HfSn3Se8 (space group No. 121) / MACE-MPA-0 (machine-learned potential) / C11: 55.55 GPa / C12: 65.01 GPa / C13: 38.16 GPa / C33: 53.97 GPa / C44: -8.46 GPa
barium oxide (BaO) (space group No. 129) / rev-vdW-DF2 (remark: doubtful: the cell is unstable against strain in DFT) / C11: 62.76 GPa / C12: 111.2 GPa / C13: 7.36 GPa / C33: 55.12 GPa / C44: 14.51 GPa